Simulation summary

MgZr2Ir3 (P4/mmm) by DFT-LDA -> electronic density of states near the Fermi level (within about 0.2 eV) 0.513 states/eV per atom